First-principles data

formula; symmetry; functional; remark; formation enthalpy [eV atom⁻¹]; measured
orthorhombic Fe₄Pd₃Pt; #21; SevenNet-l3i5 (machine-learned potential); -; -0.06; -
orthorhombic silicon carbide; #24; DFT (r2SCAN); -; 0.58; SiC (cubic, beta, F-43m): formation enthalpy = -0.338 eV/atom (298.15 K)
orthorhombic Cd₂SeTe₂Zn; #44; DFT-PBEsol; -; -0.43; -
tetragonal AlIr₂Zn; #123; DFT (r2SCAN); -; -0.68; -
rhombohedral BaCu₂Mg; #166; DFT (r2SCAN); -; -0.03; -
rhombohedral CuInSn; #166; r2SCAN+D3(BJ)-ATM; -; -0.01; -
hexagonal GaLaPd; #187; hybrid DFT (HSE06); -; -0.95; -
K2NaLiS2; P-4m2; DFT-PBEsol; -; -1.15; -
tetragonal molybdenum diboride; #141; LAK; -; -0.26; MoB2 (phase not stated): formation enthalpy = -23 kcal/mol (298 K)
tetragonal Ag₂BaBr₈; #97; SevenNet-l3i5 (machine-learned potential); -; -0.75; -
rhombohedral B₃Nb; #166; r2SCAN+SOC; -; -0.43; -
triclinic CaMg₃N₆Sb₂; #1; DFT-PBEsol; doubtful: two programs disagree under PBEsol; -0.46; -